Q: What does harmonic transition-state theory on rev-vdW-DF2 give for the reaction Ti(N(CH3)2)2Cl2* → Ti(CH3NCH2)(N(CH3)2)Cl2* + H* on Al-terminated γ-TiAl(110) precovered with 6.6 H per nm² (1.37 nm² cell) (remark: this method missed its lab check on clean surfaces' barriers; the layer has a lower arrangement that the search missed; counts from the reactant's rearranged layer; the top may be too high, as its layer is in a higher form than the reactant's; may be too fast, as any rise to the separated fragments isn't counted)?
A: The log10 of the reaction probability per collision from the gas (300 °C, if the layer doesn't block it) is -0.2.

Q: What does harmonic transition-state theory on RPBE//rev-vdW-DF2 give for the reaction CoCp(CO)2* → Co(cyclo[CCHCHCHCH])(CO)2* + H* on Co/Si-terminated CoSi(100) precovered with 1.9 (Cp) per nm² (1.56 nm² cell) (remark: may be too fast, as any rise to the separated fragments isn't counted)?
A: The log10 of the reaction probability per collision from the gas (300 °C, if the layer doesn't block it) is -9.1.

Q: What does harmonic transition-state theory on optB88-vdW//rev-vdW-DF2 give for SiHCl3(ad) → SiCl3(ad) + H(ad) on Ni/Si-terminated NiSi(111) precovered with CH2CHCH2 at 1.7 × 10¹⁴ cm⁻² (1.16 nm² cell) (remark: the same calculation in rev-vdW-DF2 missed its lab check on clean surfaces' barriers; any barrier to entering the layer is left out; may be too fast, as any rise to the separated fragments isn't counted)?
A: The log10 of the reaction probability per collision from the gas (300 °C, if the layer doesn't block it) is -1.5.

Task: estimate the harmonic transition-state theory on r²SCAN+rVV10//rev-vdW-DF2 result for the reaction RuCp2* → Ru(Cp)* + (Cp)* on Ru(10-11) (remark: the same calculation in rev-vdW-DF2 missed its lab check on barriers; the saddle is mainly another motion than the bond's breaking).
Answer: log10 of the reaction probability per collision from the gas (300 °C) -0.3

Q: What does harmonic transition-state theory on rev-vdW-DF2 give for the reaction Ir(C2H4)2(Cp)* → Ir(C2H4)2* + (Cp)* on Ir(111) precovered with 5.6 NH per nm² (1.61 nm² cell) (remark: this method missed its lab check on clean surfaces' barriers; counts from the reactant's rearranged layer; the search may have missed a lower arrangement of the layer; a lower path, on which other bonds change too, may exist; the saddle is mainly another motion than the bond's breaking; may be too fast, as any rise to the separated fragments isn't counted)?
A: The log10 of the reaction probability per collision from the gas (300 °C, if the layer doesn't block it) is -13.6.

Task: estimate the harmonic transition-state theory on r²SCAN+rVV10//rev-vdW-DF2 result for the reaction Rh(C2H4)2(Cp)* → Rh(C2H4)2* + (Cp)* on Rh(211) precovered with 1.7 (Cp) per nm² (1.78 nm² cell) (remark: the same calculation in rev-vdW-DF2 missed its lab check on clean surfaces' barriers; the saddle has no imaginary mode on a rigid slab; the search may have missed a lower arrangement of the layer; the saddle is mainly another motion than the bond's breaking; the slab's lower magnetic state isn't used; may be too fast, as any rise to the separated fragments isn't counted).
Answer: log10 of the reaction probability per collision from the gas (300 °C, if the layer doesn't block it) 0.0

Q: What does harmonic transition-state theory on rev-vdW-DF2 give for Si2H6* → SiH3SiH2* + H* over Si-terminated TaSi2(10-12) in the presence of 7.9 CH3 per nm² (1.53 nm² cell) (remark: this method missed its lab check on clean surfaces' barriers; the layer has a lower arrangement that the search missed; the layer rearranges into a higher form than its reference, and a lower one may exist; the barrier may be too low, as DFT didn't follow the whole path; any barrier to entering the layer is left out)?
A: The log10 of the reaction probability per collision from the gas (300 °C, if the layer doesn't block it) is -3.2.

Task: estimate the harmonic transition-state theory on RPBE//rev-vdW-DF2 result for Si2Cl6* → SiCl2SiCl3* + Cl* over Si-terminated CoSi2(111) in the presence of 1.8 PF3 per nm² (1.12 nm² cell) (remark: may be too fast, as any rise to the separated fragments isn't counted).
Answer: log10 of the reaction probability per collision from the gas (300 °C, if the layer doesn't block it) -20.4

Q: What does harmonic transition-state theory on rev-vdW-DF2 give for the reaction Mo(CH2CHCH2)Cp(CO)2* → Mo(cyclo[CCHCHCHCH])(CH2CHCH2)(CO)2* + H* on Mo(321) precovered with 1.8 (Cp) per nm² (1.67 nm² cell) (remark: this method missed its lab check on clean surfaces' barriers; may be too fast, as any rise to the separated fragments isn't counted)?
A: The log10 of the reaction probability per collision from the gas (300 °C, if the layer doesn't block it) is 0.0.

Q: What does harmonic transition-state theory on rev-vdW-DF2 give for SiH3N(CH3)2* → SiH2N(CH3)2* + H* over Si-terminated NbSi2(10-12) in the presence of 3.9 CH3O per nm² (1.53 nm² cell) (remark: this method missed its lab check on clean surfaces' barriers; the layer rearranges into a higher form than its reference, and a lower one may exist; may be too fast, as any rise to the separated fragments isn't counted)?
A: The log10 of the reaction probability per collision from the gas (300 °C, if the layer doesn't block it) is 0.0.

Task: estimate the harmonic transition-state theory on optB88-vdW//rev-vdW-DF2 result for the reaction Co(acac)2* → Co(acac)* + acac* on Al/Co-terminated CoAl(110) (acac: acetylacetonate) (remark: the same calculation in rev-vdW-DF2 missed its lab check on barriers).
Answer: log10 of the reaction probability per collision from the gas (300 °C) 0.0

Q: What does harmonic transition-state theory on optB88-vdW//rev-vdW-DF2 give for the reaction Ti(CH3)Cl3* → Ti(CH3)Cl2* + Cl* on Al-terminated Al3Ti(110) precovered with 17.1 H per nm² (1.4 nm² cell) (remark: the same calculation in rev-vdW-DF2 missed its lab check on clean surfaces' barriers; the search may have missed a lower arrangement of the layer; any barrier to entering the layer is left out; may be too fast, as any rise to the separated fragments isn't counted)?
A: The log10 of the reaction probability per collision from the gas (300 °C, if the layer doesn't block it) is 0.0.

Q: What does harmonic transition-state theory on r²SCAN+rVV10//rev-vdW-DF2 give for the reaction SiH2Cl2* → SiH2Cl* + Cl* on Si-terminated C54-TiSi2(111) precovered with 4.4 CH3CH(CH3)O per nm² (1.36 nm² cell) (remark: the same calculation in rev-vdW-DF2 missed its lab check on clean surfaces' barriers; the layer has a lower arrangement that the search missed; the surface itself rearranges; counts from the reactant's rearranged layer; the top may be too high, as its layer is in a higher form than the reactant's; the search may have missed a lower arrangement of the layer; getting through the layer probably has a higher barrier)?
A: The log10 of the reaction probability per collision from the gas (300 °C, if the layer doesn't block it) is -14.2.

Task: estimate the harmonic transition-state theory on rev-vdW-DF2 result for the reaction Al(CH3)2Cl* → Al(CH3)Cl* + CH3* on Al-terminated θ-CuAl2(001) precovered with 2.2 Me-amd per nm² (1.83 nm² cell, Me-amd: N,N'-dimethylacetamidinate) (remark: this method missed its lab check on clean surfaces' barriers; the layer has a lower arrangement that the search missed; the barrier may be too high, as the path starts above the reactants' lowest state; counts from the reactant's rearranged layer; the top may be too high, as its layer is in a higher form than the reactant's; may be too fast, as any rise to the separated fragments isn't counted).
Answer: log10 of the reaction probability per collision from the gas (300 °C, if the layer doesn't block it) -1.7

Task: estimate the harmonic transition-state theory on r²SCAN+rVV10//rev-vdW-DF2 result for Si2H6* → SiH3SiH2* + H* over Si-terminated Mo3Si(110) in the presence of 3.0 CO per nm² (1.35 nm² cell) (remark: the same calculation in rev-vdW-DF2 missed its lab check on clean surfaces' barriers; the saddle has no imaginary mode on a rigid slab).
Answer: log10 of the reaction probability per collision from the gas (300 °C, if the layer doesn't block it) 0.0

Task: estimate the harmonic transition-state theory on rev-vdW-DF2 result for the reaction Si2Cl6* → 2 SiCl3* on Ni-terminated δ-Ni2Si(100) (axes b < a < c) precovered with 3.8 Cl per nm² (1.05 nm² cell) (remark: this method missed its lab check on clean surfaces' barriers; the barrier may be too high, as the path starts above the reactants' lowest state; the surface itself rearranges; the layer rearranges into a higher form than its reference, and a lower one may exist; any barrier to entering the layer is left out; only an estimate, as no saddle converged; may be too fast, as any rise to the separated fragments isn't counted).
Answer: log10 of the reaction probability per collision from the gas (300 °C, if the layer doesn't block it) -0.3